First-principles data

According to HSE06, an O vacancy with added 2 F near the interface of amorphous HfO2 on amorphous In2O3 (2.0 Å into the amorphous HfO2 from interface 1) (remark: one site in one model; a lower structure may be missing; not checked against measurements) has a binding energy (positive if bound) relative to 2 separate atoms of interstitial F 5.1 Å into the amorphous HfO2 (Fermi level at the VBM of amorphous In2O3) of 4.09 eV, a binding energy (positive if bound) relative to 2 separate atoms of interstitial F 5.1 Å into the amorphous HfO2 (Fermi level at mid-gap of amorphous In2O3) of 3.21 eV and a binding energy (positive if bound) relative to 2 separate atoms of interstitial F 5.1 Å into the amorphous HfO2 (Fermi level at the CBM of amorphous In2O3) of 3.21 eV.